Simulation summary

compound; space group; method; cell volume per atom [Å3/atom]
V4CuAgGa2; Pm; GGA-PBEsol; 13.7